DFT results

SnSi in Cm, #8
functional: mBEEF
remark: doubtful: it includes the strain energy of another functional's geometry
formation energy: 0.17 eV/atom

Ir5Al6 in C2/m, Sn substituting for Al (12-fold site), 1 in 18
functional: r2SCAN+SOC
remark: doubtful: it includes the strain energy of another functional's geometry
substitutional energy: 1.91 eV

zinc aluminum telluride in P-42m, #111, Ni dopant on an Al site (Ni_Al), 1-in-8 replacement
functional: mTASK
computed max. energy gap near E_F: 1.988 eV
computed energy gap between occupied and unoccupied states: 0.450 eV

CoAuSn6 in R-3, Pd substituting for Au, 1 in 4
functional: r²SCAN
substitutional energy: -0.26 eV

La3IrNi2Zn3, (10-10) film, about 12 Å thick (on the ordered crystal's own axes), with Sm for the outermost La
functional: PBEsol
net magnetic moment μ: 0.67 μ_B/atom

Ag3SiTe4 in Pmn2_1, #31
functional: r²SCAN
electronic density of states near the Fermi level (within about 0.4 eV): 0.527 states/eV per atom

Sm2CN2O2 in P-3m1, #164, (11-20) surface, 9.5 Å thick film
functional: PBEsol
mean nearest-neighbour distance: 1.794 Å
z_max − z_min of the slab's atomic positions: 7.497 Å
shortest nearest-neighbor distance: 1.233 Å

Y3AuZn2 in P4/mmm, #123
functional: PET-OMat-S (machine-learned potential)
C44: 38.70 GPa
Poisson's ratio (Voigt–Reuss–Hill average): 0.280
polycrystalline longitudinal sound velocity: 3.869 km/s
polycrystalline transverse sound velocity: 2.137 km/s
θ_D^el: 249.3 K